Simulation summary

## Ba2CaB2N4 (C2/m)
r²SCAN+rVV10 results
E_form: -1.33 eV/atom